rev-vdW-DF2 run on adsorbed Ti(C2H5)F3 on the Al-terminated γ-TiAl(110) surface finished: net Bader charge on the adsorbate = -1.89 e, work function change on adsorption (one adsorbate per 1.37 nm²) = -0.16 eV, highest harmonic wavenumber of the adsorbate = 3043 cm-1
r²SCAN+rVV10 run on Mo(NtBu)2(NMe2)2 adsorbed on amorphous HfO2 with 6.7 OH per nm², coverage 0.42 per nm², intact (remark: one small patch, and a learned potential made the glass; at best metastable, as a reacted form is lower in r2SCAN+rVV10) finished: net Bader charge on the adsorbate = 0.07 e, vacuum level shift on adsorption = -0.49 eV
rev-vdW-DF2 run on MoF6 on NH/Mo(110) at a precoverage of 10.7 NH/nm², surface cell area 1.12 nm² finished: net Bader charge on the adsorbate = -1.35 e, work function change on adsorption = 2.13 eV, highest harmonic wavenumber of the adsorbate = 628 cm-1
r²SCAN+rVV10 run on Mn(MeCp)(CO)3 adsorbed on bare Cu(111), adsorbed without dissociation, 1.14/nm² finished: net Bader charge on the adsorbate = -0.08 e, work function change on adsorption = -0.75 eV
rev-vdW-DF2 run on Al(Me-amd)(C2H5)* on mixed Al/Sc-terminated Al3Sc(111), Me-amd: N,N'-dimethylacetamidinate finished: net Bader charge on the adsorbate = -0.09 e, work function change on adsorption (one adsorbate per 1.16 nm²) = -0.95 eV, highest harmonic wavenumber of the adsorbate = 3036 cm-1
rev-vdW-DF2 run on CH3OH on CO/Rh(111) at a precoverage of 6.0 CO/nm², surface cell area 1.01 nm² finished: net Bader charge on the adsorbate = 0.14 e, work function change on adsorption = -0.68 eV, highest harmonic wavenumber of the adsorbate = 3384 cm-1
rev-vdW-DF2 run on SiH3SiHSiH3 adsorbed on Ni/Si-terminated NiSi(111) precovered with 2.6 Si per nm², 1.16 nm² cell finished: net Bader charge on the adsorbate = 0.08 e, work function change on adsorption = -0.13 eV, highest harmonic wavenumber of the adsorbate = 2155 cm-1
rev-vdW-DF2 run on CH3CH(O)CH2NCH adsorbed on Ni-terminated δ-Ni2Si(100) (axes b < a < c) finished: net Bader charge on the adsorbate = -1.11 e, work function change on adsorption (one adsorbate per 1.05 nm²) = -0.75 eV, highest harmonic wavenumber of the adsorbate = 3020 cm-1
r²SCAN+rVV10 run on GeCl4 on O-precovered Ir(111) (quarter monolayer, fcc hollows, 2×2 periodicity), adsorbed without dissociation, 0.98/nm² (remark: at best metastable, as a reacted form is lower in r2SCAN+rVV10) finished: net Bader charge on the adsorbate = 0.08 e, work function change on adsorption = 0.34 eV
rev-vdW-DF2 run on CH3CH(CH3)NC on Ni(111) finished: net Bader charge on the adsorbate = -0.25 e, work function change on adsorption (one adsorbate per 0.85 nm²) = -0.92 eV, highest harmonic wavenumber of the adsorbate = 3025 cm-1
r²SCAN+rVV10 run on AlMe2Cl adsorbed on hydroxylated wurtzite ZnO(0001), with 5.6 bridging OH per nm², adsorbed without dissociation, 0.92/nm² (remark: the slab has an unscreened polarization field; at best metastable, as a reacted form is lower in r2SCAN+rVV10; a bond of the surface opens) finished: net Bader charge on the adsorbate = 0.09 e, vacuum level shift on adsorption = 1.17 eV
rev-vdW-DF2 run on CH2CHC(CCH)CHC on Ru(10-15) finished: net Bader charge on the adsorbate = -1.44 e, work function change on adsorption (one adsorbate per 1.35 nm²) = -0.47 eV, highest harmonic wavenumber of the adsorbate = 3081 cm-1
rev-vdW-DF2 run on Ir(CH2CHCH2)(CO) adsorbed on Si-terminated IrSi(011) (axes b < a < c) finished: net Bader charge on the adsorbate = -0.96 e, work function change on adsorption (one adsorbate per 1.57 nm²) = -0.28 eV, highest harmonic wavenumber of the adsorbate = 3099 cm-1
r²SCAN+rVV10 run on acetylacetone (enol) adsorbed on α-cristobalite SiO2(101) with 4.9 single silanols per nm², coverage 0.61 per nm², intact finished: net Bader charge on the adsorbate = 0.06 e, vacuum level shift on adsorption = -0.40 eV
rev-vdW-DF2 run on CH2CHC adsorbed on N/Ti-terminated TiN(100) finished: net Bader charge on the adsorbate = -0.61 e, work function change on adsorption (one adsorbate per 1.07 nm²) = 0.41 eV, highest harmonic wavenumber of the adsorbate = 2992 cm-1
rev-vdW-DF2 run on CoH(PF2)(PF3)2 on Al/Co-terminated CoAl(110) (remark: the program warned about an electronic state; some starts fell apart, so it may be short-lived) finished: net Bader charge on the adsorbate = -1.37 e, work function change on adsorption (one adsorbate per 1.6 nm²) = 0.43 eV, highest harmonic wavenumber of the adsorbate = 1109 cm-1
rev-vdW-DF2 run on C2 adsorbed on Si-terminated HfSi(210) (axes b < c < a) finished: net Bader charge on the adsorbate = -1.90 e, work function change on adsorption (one adsorbate per 1.07 nm²) = 0.22 eV, highest harmonic wavenumber of the adsorbate = 1436 cm-1
rev-vdW-DF2 run on MoCp adsorbed on Mo/N-terminated β-Mo2N(001) finished: net Bader charge on the adsorbate = 0.25 e, work function change on adsorption (one adsorbate per 1.08 nm²) = -0.25 eV, highest harmonic wavenumber of the adsorbate = 3165 cm-1
r²SCAN+rVV10 run on EtI adsorbed on bare θ-TaN(0001), ending in Ta, coverage 1.12 per nm², intact (remark: the surface is metastable, as it has a lower form; at best metastable, as a reacted form is lower in r2SCAN+rVV10) finished: net Bader charge on the adsorbate = -0.28 e, work function change on adsorption = -1.13 eV
r²SCAN+rVV10 run on Ta(NtBu)(NEt2)3 adsorbed on W(110), with half a layer of O in threefold hollows (2×1), adsorbed without dissociation, 0.59/nm² finished: net Bader charge on the adsorbate = 0.30 e, work function change on adsorption = -1.44 eV
rev-vdW-DF2 run on surface-bound SiCH3 on silicon-terminated tetragonal MoSi2(112) (remark: the surface itself rearranges) finished: net Bader charge on the adsorbate = 0.07 e, work function change on adsorption (one adsorbate per 1.24 nm²) = -0.25 eV, highest harmonic wavenumber of the adsorbate = 3037 cm-1
r²SCAN+rVV10 run on H2O adsorbed on Si(111), with one F on each top Si atom, coverage 0.87 per nm², intact (remark: an idealized termination) finished: net Bader charge on the adsorbate = 0.02 e, vacuum level shift on adsorption = -0.62 eV
rev-vdW-DF2 run on Al(C2H5)Cl adsorbed on Al-terminated Al3Ta(110) finished: net Bader charge on the adsorbate = -0.32 e, work function change on adsorption (one adsorbate per 1.4 nm²) = 0.05 eV, highest harmonic wavenumber of the adsorbate = 2979 cm-1
r²SCAN+rVV10 run on AlMe2Cl adsorbed on amorphous Al2O3 with 7.2 OH per nm², adsorbed without dissociation, 0.90/nm² (remark: one small patch, and a learned potential made the glass; the surface is metastable, as it has a lower form; a bond of the surface opens) finished: net Bader charge on the adsorbate = 0.04 e, vacuum level shift on adsorption = 0.26 eV